Pt₃B (space group P6₃22), substitutional S impurity at the B site, 1 out of 6 by rSCAN → density of states within about 0.4 eV of the Fermi energy 0.473 states/eV per atom
Au₂Ti (space group I4/mmm) by OFR2 → density of states within about 0.4 eV of the Fermi energy 0.547 states/eV per atom, degree of spin polarisation around EF 39.47 %, largest atomic spin magnetic moment 0.344 Bohr magnetons
Rh₂MoMg (space group P4/mmm), neutral antisite Rh on the Mo sublattice, supercell of 32 atoms by HISS → density of states within about 0.4 eV of the Fermi energy 0.449 states/eV per atom
Ga₂CuNi₃Zr₂ (space group P3m1), substitutional Pb impurity at the Ga site (next to 3 Cu and 3 Ni), 1 out of 8 by PBEsol → density of states within about 0.4 eV of the Fermi energy 0.585 states/eV per atom
Y2Pd3CuGa4 (space group P-4m2) by BEEF-vdW → density of states within about 0.4 eV of the Fermi energy 0.569 states/eV per atom
HfSeTe (space group P3m1), substitutional Bi impurity at the Se site (site 1 of 4), 1 out of 16 by rVV10 → density of states within about 0.4 eV of the Fermi energy 0.262 states/eV per atom
TiSi₃TaC₅ (space group P3m1), neutral C-site vacancy (site 1 of 5), supercell of 40 atoms by SOGGA11 → density of states within about 0.4 eV of the Fermi energy 0.206 states/eV per atom
Sc₅N₄ (space group R3̄m), neutral Sc-site vacancy (site 3 of 3), supercell of 36 atoms by HSE06 → density of states within about 0.4 eV of the Fermi energy 0.122 states/eV per atom
YbCuPbSe3 (space group Cmcm), neutral Pb vacancy, 36-atom cell by HSE06 (remark: doubtful) → density of states within about 0.4 eV of the Fermi energy 0.597 states/eV per atom
Zr₃ScSb₂P₂ (space group Cm) by r²SCAN → density of states within about 0.4 eV of the Fermi energy 0.441 states/eV per atom
BiSn₈Ba₃ (space group P3m1), substitutional Pb impurity at the Sn site (next to 6 Sn), 12.5% Pb doping by PBEsol → density of states within about 0.4 eV of the Fermi energy 0.519 states/eV per atom
ScRh6As4 (space group P-6m2), neutral Rh vacancy (11-fold site), 33-atom cell by optPBE-vdW → density of states within about 0.4 eV of the Fermi energy 0.530 states/eV per atom
InRhRuTi (space group F4̄3m), neutral antisite In on the Ti sublattice, supercell of 32 atoms by r²SCAN → density of states within about 0.4 eV of the Fermi energy 0.195 states/eV per atom
Zn₄PdPt₃Ba₂ (space group P4̄m2), neutral H interstitial, supercell of 30 atoms by r²SCAN → density of states within about 0.4 eV of the Fermi energy 0.327 states/eV per atom
Sc4Ga3Si (space group Pmm2) by LDA → density of states within about 0.4 eV of the Fermi energy 0.753 states/eV per atom
InLa₂Ge (space group Amm2), neutral Ge-site vacancy, supercell of 28 atoms by r²SCAN → density of states within about 0.4 eV of the Fermi energy 0.926 states/eV per atom